We ran r2SCAN-D4//ωB97X-D3(BJ) on the vapor-phase oxidative addition (OA) step PtCl2(CO) + HCl → PtHCl3(CO) (remark: the same calculation in ωB97M-V missed its lab check on transition metals' reaction enthalpies) and found that its enthalpy of reaction at 298 K is -13.6 kJ/mol.

When the gas-phase reaction BCl2(NMe2) → BHCl2 + MeN=CH2 is calculated with CCSD(T)//PBE0-D3(BJ) (remark: not checked against measurements), the reaction enthalpy at 298 K is 226.3 kJ/mol.

We ran PW6B95-D3(BJ)//ωB97X-D3(BJ) on the homogeneous gas-phase protolytic reaction between IrH(CO)4 and HCl producing IrCl(CO)4 and H2 (remark: the same calculation in ωB97M-V missed its lab check on transition metals' reaction enthalpies) and found that its enthalpy of reaction at 298 K is 12.6 kJ/mol.

When the gas-phase reaction Si(CH3)3(NHSi(CH3)3) + cyclo[NHSiH2NHSiH2] → Si(CH3)3(NHSiH2NHSiH2NHSi(CH3)3) (second reactant: a molecular model of a silazane ring of two Si; surface modeled: silicon nitride) is calculated with r2SCAN-D4//ωB97X-D3(BJ) (remark: not checked against measurements; a structure keeps a stray imaginary mode), the enthalpy of reaction at 298 K is -111.3 kJ/mol.

We ran PW6B95-D3(BJ)//ωB97X-D3(BJ) on the addition reaction WOCl4 + NH3 → W(NH2)(OH)Cl4 in the gas phase (remark: not checked against measurements) and found that its enthalpy of reaction at 298 K is 30.4 kJ/mol.

We ran ωB97M(2)//PBE0-D3(BJ) on the gas-phase reaction Y(OEt)3 → YH(OEt)2 + MeCHO (remark: not checked against measurements) and found that its reaction enthalpy at 298 K is 241.6 kJ/mol.

When the abstraction reaction SnCl4 + CH3 → SnCl3 + CH3Cl in the gas phase is calculated with ωB97M-V//ωB97X-D3(BJ), the enthalpy of reaction at 298 K is -8.1 kJ/mol, the ΔG_r at 1 bar and 100 °C is -16.8 kJ/mol, the ΔG_r at 1 bar and 200 °C is -18.7 kJ/mol, the ΔG_r at 1 bar and 300 °C is -20.4 kJ/mol and the ΔG_r at 1 bar and 400 °C is -21.9 kJ/mol.

When the gas-phase reaction SiCl3OH → SiCl2OH + Cl is calculated with r2SCAN-D4//PBE0-D3(BJ) (remark: not checked against measurements), the reaction enthalpy at 298 K is 454.4 kJ/mol.

When the gas-phase reaction Rh(iPr-amd)3 + NH3 → Rh(NH2)(iPr-amd)2 + HiPr-amd (iPr-amd: N,N'-diisopropylacetamidinato) is calculated with ωB97M(2)//PBE0-D3(BJ) (remark: not checked against measurements), the reaction enthalpy at 298 K is 144.5 kJ/mol.

We ran PBE0-D3(BJ) on the gas-phase reaction TiCp2Cl2 + HF → TiCpFCl2 + CpH (remark: not checked against measurements) and found that its reaction enthalpy at 298 K is -43.8 kJ/mol and its molar reaction entropy Δ_rS_m at 298 K and 1 bar is 54 J/(mol K).

When the gas-phase ligand exchange MoH2Cp2 + Zn(C2H5)2 → MoH(C2H5)Cp2 + ZnH(C2H5) is calculated with PW6B95-D3(BJ)//ωB97X-D3(BJ) (remark: not checked against measurements), the enthalpy of reaction at 298 K is 44.9 kJ/mol.

We ran CCSD(T)//PBE0-D3(BJ) on the gas-phase reaction TeH(OH) → Te + H2O (remark: not checked against measurements; spin-orbit coupling is treated only roughly) and found that its reaction enthalpy at 298 K is 27.3 kJ/mol.

When the gas-phase abstraction RhCl3 + SiH3 → RhCl2 + SiH3Cl is calculated with ωB97M-V//ωB97X-D3(BJ) (remark: this method missed its lab check on transition metals' reaction enthalpies; a ground state's spin is unsure), the enthalpy of reaction at 298 K is -275.1 kJ/mol, the ΔG_r at 1 bar and 100 °C is -271.7 kJ/mol, the ΔG_r at 1 bar and 200 °C is -270.6 kJ/mol, the ΔG_r at 1 bar and 300 °C is -269.4 kJ/mol and the ΔG_r at 1 bar and 400 °C is -268.3 kJ/mol.

We ran r2SCAN-D4//PBE0-D3(BJ) on the gas-phase reaction Li(NEt2) → LiH + EtN=CHMe (remark: not checked against measurements) and found that its reaction enthalpy at 298 K is 142.0 kJ/mol.

When the gas-phase reaction TeH(iPr) → Te + C3H8 is calculated with CCSD(T)//PBE0-D3(BJ) (remark: not checked against measurements; spin-orbit coupling is treated only roughly), the reaction enthalpy at 298 K is 73.9 kJ/mol.

We ran CCSD(T)//PBE0-D3(BJ) on the gas-phase reaction SiH2(NMe2)2 + H2O → SiH(NMe2)2(OH) + H2 and found that its reaction enthalpy at 298 K is -104.7 kJ/mol.

We ran RPBE//PBE0-D3(BJ) on the gas-phase reaction cyclo[C(CH2CH3)CH2CH2CH2CH2CH] → cyclo[C(CHCH2)CH2CH2CH2CH2CH] + H2 (remark: not checked against measurements) and found that its reaction enthalpy at 298 K is 90.0 kJ/mol.

When the gas-phase reaction cyclo[CH2CH2CH2CH2CH2CH2CH2CH2] → cyclo[CH2CH2CH2CH2CH2CH2CH2CH] + H is calculated with RPBE//PBE0-D3(BJ), the reaction enthalpy at 298 K is 361.4 kJ/mol.

When the gas-phase reaction Ta(CH3O)5 → TaH(CH3O)4 + HCHO is calculated with optB88-vdW//PBE0-D3(BJ) (remark: not checked against measurements), the reaction enthalpy at 298 K is 206.1 kJ/mol.

We ran optB88-vdW//PBE0-D3(BJ) on the gas-phase reaction HiPr-amd → CH3CH(CH3)NHC(CH3)NH + CH3CHCH2 (HiPr-amd: N,N'-diisopropylacetamidine) (remark: not checked against measurements) and found that its reaction enthalpy at 298 K is 71.0 kJ/mol.

When the gas-phase insertion pathway from GeH4 + SiCl2 to GeH3SiHCl2 is calculated with ωB97M-V//ωB97X-D3(BJ), the enthalpy of reaction at 298 K is -139.4 kJ/mol, the ΔG_r at 1 bar and 100 °C is -88.4 kJ/mol, the ΔG_r at 1 bar and 200 °C is -74.5 kJ/mol, the ΔG_r at 1 bar and 300 °C is -60.7 kJ/mol and the ΔG_r at 1 bar and 400 °C is -47.0 kJ/mol.

When the silylation channel of the gas-phase CuCl + SiHCl3 reaction leading to Cu(SiCl3) + HCl is calculated with r2SCAN-D4//ωB97X-D3(BJ) (remark: not checked against measurements), the enthalpy of reaction at 298 K is 39.6 kJ/mol.

We ran ωB97M-V//ωB97X-D3(BJ) on the homogeneous gas-phase protolytic reaction between CuCl and HCOOH producing Cu(HCOO) and HCl (remark: this method missed its lab check on transition metals' reaction enthalpies) and found that its enthalpy of reaction at 298 K is 41.7 kJ/mol, its ΔG_r at 1 bar and 100 °C is 46.0 kJ/mol, its ΔG_r at 1 bar and 200 °C is 46.9 kJ/mol, its ΔG_r at 1 bar and 300 °C is 47.7 kJ/mol and its ΔG_r at 1 bar and 400 °C is 48.5 kJ/mol.

We ran PBE0-D3(BJ) on the gas-phase reaction Nb(NtBu)(NMe2)3 → Nb(NtBu)H(NMe2)2 + MeN=CH2 (remark: not checked against measurements) and found that its reaction enthalpy at 298 K is 191.5 kJ/mol and its molar reaction entropy Δ_rS_m at 298 K and 1 bar is 187 J/(mol K).

We ran PW6B95-D3(BJ)//ωB97X-D3(BJ) on the gas-phase abstraction Ru(cymene)(tmm) + OH → Ru(cyclo[C(CH(CH2)(CH3))CHCHC(CH3)CHCH])(tmm) + H2O (cymene: p-cymene, tmm: trimethylenemethane) (remark: the same calculation in ωB97M-V missed its lab check on transition metals' reaction enthalpies) and found that its enthalpy of reaction at 298 K is -66.4 kJ/mol.

We ran ωB97M-V//PBE0-D3(BJ) on the gas-phase reaction BH2(CF3) → BH + CHF3 (remark: not checked against measurements) and found that its reaction enthalpy at 298 K is 335.7 kJ/mol, its ΔG (298 K, 1 bar) is 298 kJ/mol, its ΔG (500 K, 1 bar) is 272 kJ/mol and its ΔG (700 K, 1 bar) is 248 kJ/mol.

We ran rev-vdW-DF2//PBE0-D3(BJ) on the gas-phase reaction Zn(C2H5)(hfac) → Zn(hfac) + C2H5 (hfac: hexafluoroacetylacetonate) (remark: not checked against measurements) and found that its reaction enthalpy at 298 K is 273.8 kJ/mol.

We ran PW6B95-D3(BJ)//ωB97X-D3(BJ) on the gas-phase silylation Ir(MeCp)(cod) + SiH4 → Ir(SiH3)(cod) + MeCpH (MeCpH: 1-methylcyclopentadiene, cod: 1,5-cyclooctadiene) (remark: not checked against measurements) and found that its enthalpy of reaction at 298 K is 197.6 kJ/mol.

We ran r2SCAN-D4//ωB97X-D3(BJ) on the gas-phase ligand-exchange reaction Nb(CH3O)5 + SiH2Cl2 → Nb(CH3O)4Cl + SiH2ClOCH3 (remark: not checked against measurements) and found that its enthalpy of reaction at 298 K is -50.2 kJ/mol.

When the gas-phase protolysis Mo(CH2CHCH2)Cp(CO)2 + HCOOH → Mo(CH2CHCH2)(HCOO)(CO)2 + CpH is calculated with PW6B95-D3(BJ)//ωB97X-D3(BJ) (remark: the same calculation in ωB97M-V missed its lab check on transition metals' reaction enthalpies), the enthalpy of reaction at 298 K is 114.2 kJ/mol.

We ran PBE0-D3(BJ)//ωB97X-D3(BJ) on the homogeneous gas-phase protolytic reaction between PtCl2(CO)2 and HI producing PtClI(CO)2 and HCl (remark: the same calculation in ωB97M-V missed its lab check on transition metals' reaction enthalpies) and found that its enthalpy of reaction at 298 K is -39.6 kJ/mol.

We ran r2SCAN-D4//ωB97X-D3(BJ) on the gas-phase protolysis TiBr4 + H2O2 → Ti(OOH)Br3 + HBr (remark: the same calculation in ωB97M-V missed its lab check on transition metals' reaction enthalpies) and found that its enthalpy of reaction at 298 K is -16.7 kJ/mol.